Q: What does DFT (PBE) give for Ba2HfZrO6 (space group Fm-3m)?
A: The hole effective mass m$_h$* harmonically averaged over directions is 1.145 mₑ.

Task: estimate the PBE+D3(BJ) result for Cs$_2$CdPbBr$_6$ (space group Fm$\bar{3}$m).
Answer: hole effective mass m$_h$* harmonically averaged over directions 0.557 mₑ